{"formula": "HfF4 (amorphous)", "case": "ligand transfer F* + AlCl(CH3)2 → Cl* + AlF(CH3)2, which hands Cl to a top Hf atom (originally bonded to 6 F), 1.39 nm² cell", "xc": "transition-state theory on rev-vdW-DF2//r2SCAN+rVV10", "remark": "r2SCAN+rVV10 missed its lab check on barriers; a barrierless path may exist; a lower path may exist; much of the barrier may be the way back from a partly reacted state; one site of one small amorphous model; the products lie above the transition state", "log10 of the reaction rate per free site (s⁻¹) from the gas at 1 Torr and 350 °C": 4.6}
{"formula": "short-circuited thin-film capacitor of (001)-oriented P4mm BaTiO3 contacted by the SrO planes of two SrRuO3(001) electrodes", "case": "13 cation planes thick, ending in TiO2, cubic perovskite SrRuO3 strained to fit the film, abrupt single-domain model, at the interface that the polarization points away from", "xc": "r2SCAN+rVV10", "remark": "not checked against measurements", "areal density of Ti(film)–Sr(electrode) contacts [per nm²]": 25.4, "minimum Ti(film)–Sr(electrode) interatomic distance d_min [Å]": 3.40, "avg. contact length, film Ti to electrode Sr [Å]": 3.40, "areal density of Ba(film)–Sr(electrode) contacts [per nm²]": 6.4, "minimum Ba(film)–Sr(electrode) interatomic distance d_min [Å]": 3.90, "avg. contact length, film Ba to electrode Sr [Å]": 3.90}
{"formula": "a single Ag adatom on Si(111), with one H on each top Si atom", "xc": "transition-state theory on HSE06//r2SCAN+rVV10 with r2SCAN+rVV10's prefactor", "remark": "the same calculation in r2SCAN+rVV10 missed its lab check on barriers; the program warned about an electronic state; only a scale, as the barrier is under 3 kT", "single-path hopping rate in the most favorable direction at 25 °C [s⁻¹]": 1.4e+12, "single-path hopping rate in the most favorable direction at 100 °C [s⁻¹]": 1.5e+12, "single-path hopping rate in the most favorable direction at 250 °C [s⁻¹]": 1.6e+12, "single-path hopping rate in the most favorable direction at 400 °C [s⁻¹]": 1.7e+12}
{"formula": "reaction SbF2(g) + e⁻ → SbF⁺(g) + F⁻(g) + e⁻", "xc": "B2GP-PLYP-D3(BJ)//ωB97X-D3(BJ)", "remark": "not checked against measurements", "thermochemical threshold at 0 K [eV]": 9.69}
{"formula": "the reaction IrCp(CO)2(g) + SiHCl3(g) + 3/2 H2(g) → IrSi(s) + CpH(g) + 2 CO(g) + 3 HCl(g)", "xc": "CCSD(T) with measured sublimation enthalpies and rev-vdW-DF2's formation energy of the solid", "reaction enthalpy at 298 K [eV]": 1.74}
{"formula": "Si27C18O45H54 model of porous organosilicate glass (SiCOH) with two methyls for every three silicon atoms", "case": "one CH4 molecule, at one cell's bottleneck, centred 3.16 Å from the nearest atom of the undisturbed glass, closest contact H to H 2.90 Å", "xc": "transition-state theory on r2SCAN+rVV10", "remark": "not checked against measurements; the glass is a bond-switching model; uncertain by an order of magnitude or more; a real film may be far more permeable", "log₁₀ gas permeability in mol·m/(m²·s·Pa), that cell, dilute limit, 25 °C": -11.4, "log₁₀ gas permeability in mol·m/(m²·s·Pa), that cell, dilute limit, 200 °C": -11.9, "log₁₀ gas permeability in mol·m/(m²·s·Pa), that cell, dilute limit, 400 °C": -12.1}
{"formula": "reaction TeOF⁺(g) → TeO(g) + F⁺(g)", "xc": "ωB97M-V//ωB97X-D3(BJ)", "remark": "not checked against measurements", "energy change on dissociation at 0 K [eV]": 11.66}
{"formula": "non-crystalline InGaZnO4 formed by cooling at 270 kelvin per picosecond", "case": "Ga atom (neighbours O at 1.80, 1.88 and 1.89 Å; H at 1.61 Å; nearest metal Zn at 2.88 Å; 1.61 Å from the defect) at an O vacancy holding one H (charge +1; as H on metal; the missing O was bonded to 1 In and 2 Ga; nearest metals Ga at 1.8 Å, Ga at 2.0 Å, In at 2.5 Å, In at 3.2 Å and Zn at 3.2 Å)", "xc": "LAK ΔSCF on r2SCAN geometries", "remark": "not checked against measurements; a learned potential made the glass; includes a lasting rearrangement of the glass; without the cell's charged background, about 0.2 eV higher per unit of positive charge", "gallium 2p core-level binding energy minus its mean value in the film without defects [eV]": 0.70}